First-principles data

According to DFT (r2SCAN), C on an interfacial Si site (coincidence interface, Si-terminated NiSi<sub>2</sub>(111) / Ta-terminated WC-type TaN(0001)) (0.88 nm² of interface per solute atom, surface cell ratio 7:12, relative rotation 10.9°, residual TaN strain -1% / -1%) (remark: not checked against measurements; an idealized interface, with no sites tried inside the TaN; the host has moments that may be an artifact; the conductor would break within itself first) has a free-surface segregation energy from its most stable form, off the lattice sites beside an empty Si site, in bulk NiSi2 (negative if bound) (solute on the TaN fracture surface) of -3.20 eV.